First-principles data

Task: estimate the HSE result for Ti in P6/mmm.
Answer: density of states within about 0.4 eV of the Fermi level 0.637 states/eV per atom

Task: estimate the PET-OMat-S (machine-learned potential) result for the Mg$_{Ga}$ defect (site 1 of 2) in ordered In$_{1.5}$Ga$_{0.5}$O$_{3}$ in R-3, No. 148 (1 in 4).
Answer: substitution energy -0.53 eV

Q: What does LDA give for intermetallic Zr$_{4}$Ti$_{2}$NbBi in Amm2, No. 38?
A: The density of states within about 0.4 eV of the Fermi level is 1.229 states/eV per atom.

Q: What does HISS give for the (11-20) surface of Al4PAs3 in P3m1 (6.0 Å film)?
A: The electron affinity is 4.23 eV.